Simulation summary

DFT-PBEsol gives ScNbSi (P4/nmm) a computed band gap E_g of 0.00 eV.

DD-RSH-CAM predicts that ordered K0.5Rb0.5CaAs (P4mm) has a computed band gap E_g of 2.24 eV.

DD-r2SCANH gives LiSr4Nb3O12 (Im-3m) a computed band gap E_g of 4.59 eV.

TM gives a thin film exposing the (100) face of Au8Ag3 (about 13 Å thick ({510} on the underlying cubic axes), with Hg for the outermost Au) a computed band gap E_g of 0.00 eV.

r2SCAN+rVV10 predicts that a sheet of 2H-VS2 (P63/mmc) (2 layers) has a computed band gap E_g of 0.00 eV.

HSE12 predicts that the (100) surface of MgGa2GeN4 (I-42m) (4.6 Å film) has a computed band gap E_g of 0.55 eV.

DFT-PBEsol gives Sc2LiAgSe4 (Ima2) a computed band gap E_g of 0.61 eV.

DFT-HSE06 gives Y2MnAsO8 (I-4m2) a computed band gap E_g of 3.24 eV.

DFT-HSE06 gives Hf2Pt2AlBi (I-42d) a computed band gap E_g of 1.16 eV.

r2SCAN+D3(BJ) predicts that an atomically thin sheet of PtS2Cl2 (C2/m) (2 layers) has a computed band gap E_g of 0.91 eV.

DFT-HSE06 gives the (010) surface of Cu2ZnSiS3Te (Cm) (3.8 Å film) a computed band gap E_g of 2.70 eV.

DFT-HSE06 gives Au5Ga2Ge2 (C2/m) a computed band gap E_g of 0.00 eV.

HISS gives the (11-20) surface of RbKCd2As2 (P-3m1) (11.3 Å film) a computed band gap E_g of 1.32 eV.

HISS gives a (001)-oriented surface of MnPt6Ni5 (P2/m) (19.4 Å film) a computed band gap E_g of 0.00 eV.

DFT-HSE06 predicts that SrMnPdAs2 (I-4m2) has a computed band gap E_g of 0.00 eV.

HSE12 predicts that a (100)-oriented surface of YPd3Au4 (I4/mmm) (10.2 Å film) has a computed band gap E_g of 0.00 eV.